When a-Al<sub>0.4</sub>Hf<sub>0.33</sub>Sc<sub>0.27</sub>O<sub>1.665</sub> is calculated with r²SCAN with HSE06's shift (remark: a learned potential made the glass), the calculated Tauc gap is 5.73 eV and the RI at 633 nm is 1.948.
When a-As<sub>46</sub>S<sub>20</sub>Se<sub>34</sub> is calculated with r²SCAN with HSE06's shift (remark: a learned potential made the glass; this method failed a lab check: Tauc gap, between like materials), the calculated Tauc gap is 1.50 eV.
We ran r²SCAN with HSE06's shift on a-Hf<sub>0.73</sub>Ta<sub>0.27</sub>O<sub>2.135</sub> (remark: a learned potential made the glass) and found that its calculated Tauc gap is 4.83 eV and its RI at 633 nm is 2.144.
When a-As<sub>42</sub>Ge<sub>13</sub>Se<sub>20</sub>Te<sub>25</sub> is calculated with r²SCAN with HSE06's shift (remark: a learned potential made the glass; this method failed a lab check: Tauc gap, between like materials), the calculated Tauc gap is 0.945 eV.
We ran r²SCAN with HSE06's shift on a-Al<sub>0.42</sub>Mg<sub>0.34</sub>Ti<sub>0.16</sub>Hf<sub>0.08</sub>O<sub>1.45</sub> (remark: a learned potential made the glass) and found that its calculated Tauc gap is 4.79 eV and its RI at 633 nm is 1.824.
We ran r²SCAN with HSE06's shift on a-Zn<sub>0.22</sub>Ti<sub>0.05</sub>Te<sub>0.73</sub>O<sub>1.78</sub> (remark: a learned potential made the glass) and found that its calculated Tauc gap is 3.64 eV and its RI at 633 nm is 2.158.
When a-Al<sub>0.59</sub>Zr<sub>0.41</sub>O<sub>1.705</sub> is calculated with r²SCAN with HSE06's shift (remark: a learned potential made the glass), the calculated Tauc gap is 5.47 eV and the RI at 633 nm is 1.926.
When a-Si<sub>0.49</sub>B<sub>0.21</sub>Al<sub>0.15</sub>Ti<sub>0.15</sub>O<sub>1.82</sub> is calculated with r²SCAN with HSE06's shift (remark: a learned potential made the glass), the calculated Tauc gap is 4.42 eV and the RI at 633 nm is 1.602.